Calculated properties

compound	symmetry	system	method	remark	result
tetragonal FePdRh(110) surface	P4/nmm	5.7 Å slab	HSE12	doubtful: it includes the strain energy of another functional's geometry	specific surface energy 1.79 J m-2
tetragonal Nb₂Si₂Ti(101) surface	P4/mbm	9.2 Å slab	DFT (r2SCAN)	-	density of states N(E) averaged over approximately E_F ± 0.2 eV 0.499 states/eV per atom